[ωB97X-D3(BJ)] reactant complex of the gas-phase oxidative addition Ru(PhEt) + HBr → RuH(PhEt)Br, triplet; PhEt: ethylbenzene: Br-H distance (bond that the reaction breaks) = 1.43 Å, Br-H Mayer bond order (bond that the reaction breaks) = 0.94, Ru-Br distance (bond that the reaction forms) = 2.54 Å, Ru-Br Mayer bond order (bond that the reaction forms) = 0.44, Ru-H distance (bond that the reaction forms) = 3.30 Å, Ru-H Mayer bond order (bond that the reaction forms) = 0.00
[ωB97X-D3(BJ)] gas-phase oxidative addition Ru(chd)(CO)2 + HBr → RuH(chd)Br(CO)2, chd: 1,3-cyclohexadiene (remark: the path may end in a higher isomer of the product): Br-H distance (broken bond, in the product) = 4.06 Å, Br-H Mayer bond order (broken bond, in the product) = 0.02, Ru-Br distance (new bond in the product) = 2.58 Å, Ru-Br Mayer bond order (new bond in the product) = 0.80, Ru-H distance (new bond in the product) = 1.58 Å, Ru-H Mayer bond order (new bond in the product) = 0.79